{"formula": "barium silver copper sulfide (BaAgCuS2)", "sg": "Cmme", "xc": "r2SCAN", "volume per atom [Å^3/atom]": 22.0}
{"formula": "Tl6ICl5", "sg": "C2/m", "xc": "HSE06", "computed lowest direct bandgap [eV]": 2.78, "computed E_g^SOC [eV]": 2.54, "computed smallest same-k valence-to-conduction gap with SOC [eV]": 2.54}
{"formula": "MgAgGa2 intermetallic", "sg": "C2/c", "xc": "r2SCAN", "average Bader charge of Mg [e]": 1.54, "average Bader charge of Ag [e]": -0.87, "average Bader charge of Ga [e]": -0.33}
{"formula": "magnesium copper aluminum germanide (Mg3CuAl3Ge2)", "sg": "P-62m", "xc": "r2SCAN", "stiffness matrix element C11 [GPa]": 146, "stiffness matrix element C12 [GPa]": 49.5, "stiffness matrix element C13 [GPa]": 37.9, "stiffness matrix element C33 [GPa]": 150, "stiffness matrix element C44 [GPa]": 39.4}